Simulation summary

## CH$_{2}$C(O)NC_ads on ruthenium (10$\bar{1}$5)
optB88-vdW//rev-vdW-DF2 results
remark: the same calculation in rev-vdW-DF2 missed its lab check
formation energy (against CH4(g), NH3(g), H2O(g) and H2(g)): 2.94 eV

## β-Si$_{3}$N$_{4}$(0001) (NH$_{2}$: 6.0 nm⁻², NH: 6.0 nm⁻²), band of the antisymmetric Si-N stretch of NH bonded to two Si (mixed with the bend of NH bonded to two Si; motion of the slab's own bonds; 9 modes per cell), supercell cross-section 1.5 nm²
r²SCAN+rVV10 results
mean length of the stretching bonds: 1.709 Å
Cartesian force constant between the bond's two atoms (along the bond): 20.4 eV/Å²
share of the named motion in the band: 60 %

## the gas-phase reaction WO2Cl2 → WO2Cl + Cl
a collision-limit estimate on ωB97M(2)//PBE0-D3(BJ) results
remark: not checked against measurements
log10 of an upper bound on the high-pressure rate constant in s⁻¹ (200 °C): -31.8
log10 of an upper bound on the high-pressure rate constant in s⁻¹ (300 °C): -23.2
log10 of an upper bound on the high-pressure rate constant in s⁻¹ (400 °C): -17.2

## amorphous phase of InGaZnO$_{4}$ (3 K/ps quench), O atom (bonded to 2 Ga and 1 Zn; 2.75 Å from the defect) at an O vacancy holding two H (charge +2; as one H on metal and a hydroxyl; the missing O was bonded to 1 In, 1 Ga and 2 Zn; nearest metals Ga at 1.9 Å, Zn at 2.1 Å, Zn at 2.5 Å, In at 2.6 Å and Ga at 3.5 Å)
r2SCAN results
remark: not checked against measurements; a learned potential made the glass; includes a lasting rearrangement of the glass; without the cell's charged background, about 0.2 eV higher per unit of positive charge; with the core hole its sign may differ
initial-state O 1s binding-energy shift (relative to its element's mean in the defect-free film): -0.21 eV
initial-state O 1s binding-energy shift (relative to the same atom without the defect): -0.07 eV

## gaseous Mo(NMe2)⁺, quintet, cation of: (dimethylamido)molybdenum
ωB97X-D3(BJ) results
Mo-N distance: 1.866 Å

## M-phase (P21/c) ZrO$_{2}$ (111) film with 3 layers of metal ions and vacuum on both sides, unpassivated
one-shot HSE06 on r²SCAN+rVV10 orbitals and geometries results
remark: not checked against measurements; the k-mesh can miss a band edge
ionisation energy (mean of both faces): 7.81 eV
electron affinity (mean of both faces): 2.40 eV
computed band gap (counting any surface states): 5.4 eV

## the reaction MoCp2Cl2* + Zn* → MoCp2Cl* + ZnCl* on Mo(110)
RPBE//rev-vdW-DF2 results
remark: this method puts whole depositions too far uphill
reaction energy (each species adsorbed separately): -2.03 eV

## the gas-phase reaction Hf(N(CH3)2)3Cp + cyclo[CH2SiH2CH2SiH2] → Hf(CH2SiH2CH2SiH2N(CH3)2)(N(CH3)2)2Cp, second reactant: a molecular model of a carbosilane ring of two Si; surface modeled: a low-k organosilicate
transition-state theory with Eckart tunneling on PW6B95-D3(BJ)//ωB97X-D3(BJ) results
remark: not checked against measurements; another of the model's groups binds in the highest saddle, which may lie too low
log10 of the rate constant in cm³ molecule⁻¹ s⁻¹ (100 °C, high-pressure limit): -23.0
log10 of the rate constant in cm³ molecule⁻¹ s⁻¹ (200 °C, high-pressure limit): -21.9
log10 of the rate constant in cm³ molecule⁻¹ s⁻¹ (300 °C, high-pressure limit): -21.1
log10 of the rate constant in cm³ molecule⁻¹ s⁻¹ (400 °C, high-pressure limit): -20.5

## SiI4 adsorbed on bare Co(0001), coverage 1.19 per nm², reacted: split into Si (on Co) and 4 × I (on Co), 4 I-Si bonds opened
vdW-DF2 results
remark: the same calculation in r2SCAN+rVV10 missed its lab check
reactive adsorption energy from the gas (negative if exothermic): -3.75 eV

## single F-for-O substitution in an amorphous oxide with cation composition In:Ga:Zn = 1:3:2, charge -1, as a fluoride ion, with two electrons trapped near it, with F bonded to Ga at 1.97 Å, In at 2.15 Å
r2SCAN results
remark: a learned potential made the glass; in a larger cell the conduction band may take its electrons
highest harmonic wavenumber of the defect's atoms, with the host held: 358 cm-1
Bader charge of that F: -0.80 e

## removal of OH from gaseous ZrO(OH) to leave ZrO
PBE0-D3(BJ)//ωB97X-D3(BJ) results
remark: not checked against measurements; a ground state's spin is unsure
bond dissociation energy at 0 K: 5.12 eV

## a shorted capacitor of monoclinic (P21/c) ZrO2 (001) between Ti-ended TiN(111) electrodes, 8 cation planes thick, clamped to the polar phase's lattice, twofold axis a along the polar phase's long axis, rock-salt TiN strained to fit the film, abrupt single-domain model
spin-polarized r²SCAN+rVV10 on geometries relaxed without spin results
remark: not checked against measurements
energy relative to the same capacitor with a polar film: 2 meV per formula unit

## antipolar Pbca HfO$_{2}$ doped with 50 cat.% Zr that successively fills adjacent cation planes perpendicular to the b axis of the polar phase, fully relaxed Hf$_{16}$Zr$_{16}$O$_{64}$ supercell
HSE06 on r²SCAN+rVV10 geometries results
remark: not checked against measurements
highest filled level relative to the polar Pca21 phase's (aligned at the anions): -0.13 eV
lowest empty level relative to the polar Pca21 phase's (aligned at the anions): -0.22 eV

## Tl in P63/mmc, r2SCAN structure
r²SCAN with spin–orbit coupling results
ballistic conductance per area (across the (0001) plane): 0.708 ×10¹⁵ S/m²
ballistic conductance per area (across the (10-10) plane): 0.517 ×10¹⁵ S/m²
ballistic conductance per area (across the (11-20) plane): 0.483 ×10¹⁵ S/m²
ballistic conductance per area (across the (10-11) plane): 0.574 ×10¹⁵ S/m²

## reaction Ir(cod)Cp(g) + 5/4 CH3CH2OH(g) → Ir(s) + 13/8 cod(g) + 5/4 CH3CHO(g), cod: 1,5-cyclooctadiene
RPBE//rev-vdW-DF2 results
remark: this method missed its lab check, putting depositions too far uphill
electronic reaction energy: -0.11 eV
reaction free energy with each gas at 1 bar (200 °C): -0.79 eV
reaction free energy with each gas at 1 bar (300 °C): -0.93 eV
reaction free energy with each gas at 1 bar (400 °C): -1.06 eV

## an O vacancy with added S near the interface of amorphous Al2O3 on amorphous InGaZn4O7, 0.1 Å into the amorphous Al2O3 from interface 1
r2SCAN results
remark: one site in one model; a nearby site is lower; a lower state of another sort isn't counted; a lower structure may be missing; the defect moves or rebonds away from this site; its depth differs with its charge; not checked against measurements
binding energy (positive if bound) relative to a free S atom (charge +2 before and after): 2.64 eV
binding energy (positive if bound) relative to a free S atom (Fermi level at the VBM of amorphous InGaZn4O7): 2.64 eV

## wurtzite Al0.75Sc0.25N with Zn on 4.17% of the cation sites and Si on 4.17% of the cation sites, stress-free, one quasi-random Al32Sc12Si2Zn2N48 cell
HSE06 results
static permittivity perpendicular to c (at fixed strain): 9.08
static permittivity along c (at fixed strain): 12.10

## unsupported 12-cation-layer HfO$_{2}$ (110) slab cleaved from the tetragonal P42/nmc phase, indexed with a = 3.6 Å, b = 3.6 Å, c = 5.2 Å, no adsorbates
r²SCAN+rVV10 results
remark: the same calculation in HSE06 missed its lab check; it may have no barrier to the lower form; only metastable; the k-mesh can miss a band edge
ionisation energy (from the bulk band edge, mean of both faces): 8.24 eV

## adlayer of tmm on Al/Ru-terminated RuAl(110), 1.01 nm² cell, tmm: trimethylenemethane
r²SCAN+rVV10//rev-vdW-DF2 results
remark: not checked against measurements; the slab's lower magnetic state isn't used
mean formation energy per adsorbate (1.0 per nm², against CH4(g) and H2(g)): 3.02 eV
mean formation energy per adsorbate (2.0 per nm², against CH4(g) and H2(g)): 3.12 eV
mean formation energy per adsorbate (3.0 per nm², against CH4(g) and H2(g)): 3.24 eV
mean formation energy per adsorbate (3.9 per nm², against CH4(g) and H2(g)): 3.64 eV

## BPSG oxide with atomic ratios B/Si = 3/14 and P/Si = 2/14 (simulation cell Si$_{28}$B$_{6}$P$_{4}$O$_{75}$), reaction Si-O + NH3 → Si-NH2 + H-O of one molecule with one Si-O bond, for one representative 1.61 Å Si–O bond, attacked Si coordinated by 4 O, leaving O by 2 Si, Si–O–Si angle 150°
r²SCAN+rVV10 results
remark: the glass is a bond-switching model
zero-point correction to the transition-state energy (relative to the free gas and the empty glass): 0.02 eV
zero-point correction to the reaction energy (from the free gas and the empty glass): 0.07 eV

## Mn adatom on free-standing graphene with a divacancy having 4 edge C atoms substituted by O
RPBE on r²SCAN+rVV10 geometries results
remark: not checked against measurements; assumes that the spin changes freely
barrier to pass through the sheet from where it lands: 0.76 eV

## c-silicon, nitrogen–germanium defect pair (N$_\text{i}$–Ge$_\text{Si}$), charge 0, spin 1/2, about Cs symmetry, nucleus: Ge with 4 Si at 2.41 to 2.49 Å, part of the defect, 3.98 Å from the atom with the most spin
PBEsol on HSE06 geometries results
remark: the isotropic part lacks core polarization
isotropic ⁷³Ge hyperfine coupling a: 0.31 MHz
axial ⁷³Ge hyperfine coupling b (A∥ = a + 2b): 0.00 MHz

## a regular O atom near the interface of HfO2/SiO2 on Si(001), 1.0 Å into the amorphous SiO2 from interface 1, the upper (001) face of Si against SiO2, total charge +1, reaction: H in a bond of the channel → H on the interface's O
HSE06 + transition-state theory with a kT/h prefactor results
remark: one path at one site in one model; the reactants have a lower arrangement; not checked against measurements
log10 of the zero-point-corrected forward rate per second (at 125 °C): -1.9
log10 of the zero-point-corrected forward rate per second (at 400 °C): 4.4

## wurtzite AlN with Ca on 16.7% of the cation sites and Zr on 16.7% of the cation sites, (0001) film at -1% biaxial strain, one quasi-random Al32Ca8Zr8N48 cell
LDA results
remark: the same calculation in r2SCAN+rVV10 missed its lab check
optical permittivity perpendicular to c: 5.56
optical permittivity along c: 5.74

## gas-phase reaction CH3OH → HCHO + H2
RPBE//PBE0-D3(BJ) results
remark: not checked against measurements
reaction enthalpy at 298 K: 72.8 kJ/mol

## interstitial H near the interface of Si3N4 on the polar faces of Al0.25Ga0.75N, 1.7 Å into the amorphous Si3N4 from interface 1, the metal face, (0001), of Al0.25Ga0.75N against Si3N4, bonded to 1 N at charge +1, bonded to 1 Ga at charge -1
HSE06 results
remark: one site in one model; the H stays a proton, with its electrons on the stack's own atoms; this method missed its lab check
isotropic Si-29 hyperfine coupling of the atom with the most spin (charge state 0): -974.9 MHz

## reaction Si2H6* → 2 SiH3* on Mo/Si-terminated tetragonal MoSi2(110)
RPBE//rev-vdW-DF2 results
remark: not checked against measurements; an adsorbate has partly split
reaction energy (each species adsorbed separately): 0.01 eV

## Al1 Ir1 in Pm$\bar{3}$m, randomly located hydrogen interstitial defects (H_i), 6.1 defects per 100 lattice sites
PBEsol results
remark: a cell changed shape, which a film might not allow; not fully relaxed
typical distance from H to the nearest H: 2.80 Å
typical distance from H to the nearest Al: 2.05 Å
typical distance from H to the nearest Ir: 1.70 Å
typical distance from Al to the nearest Al: 2.93 Å
typical distance from Al to the nearest Ir: 2.56 Å
typical distance from Ir to the nearest Ir: 2.94 Å

## CH$_{3}$CH$_{2}$CH$_{2}$* → CH$_{3}$CH$_{2}$CH* + H* on the N-terminated ε-TaN(10$\bar{1}$1) surface
r²SCAN+rVV10//rev-vdW-DF2 results
remark: the same calculation in rev-vdW-DF2 missed its lab check
activation barrier from the adsorbed reactant: 0.87 eV

## Hf$_{0.5}$Zr$_{0.5}$O$_{2}$ (polar orthorhombic Pca2₁) doped with Er on 6.25% of the cation sublattice and charge-balanced by vacancies on 1.56% of O sites, (111)-oriented film at 0% biaxial strain, single Hf$_{15}$Zr$_{15}$Er$_{2}$O$_{63}$ special quasirandom structure
LDA results
remark: not checked against measurements
lattice constant a: 5.200 Å
lattice constant b: 5.013 Å
lattice constant c: 5.047 Å

## surface dissociation step CNH$_{2}$* + * → CNH* + H* on N/Ti-terminated TiN(100)
harmonic transition-state theory on r²SCAN+rVV10//rev-vdW-DF2 results
remark: the same calculation in rev-vdW-DF2 missed its lab check on barriers
log10 of the forward rate constant in s⁻¹ (200 °C): 5.4
log10 of the forward rate constant in s⁻¹ (300 °C): 6.7
log10 of the forward rate constant in s⁻¹ (400 °C): 7.7
log10 of the backward rate constant in s⁻¹ (300 °C, per site at unit coverages): 5.5

## c-boron phosphide, substitutional gallium impurity at the boron site, defect conc. 1E20/cm³, charge 0
PBEsol (partly with r²SCAN force constants) + T-matrix and Boltzmann transport results
remark: the same calculation in r2SCAN missed its lab check
lattice thermal conductivity at 200 K: 267 W/(m K)
lattice thermal conductivity at 400 K: 128 W/(m K)
lattice thermal conductivity at 600 K: 90.3 W/(m K)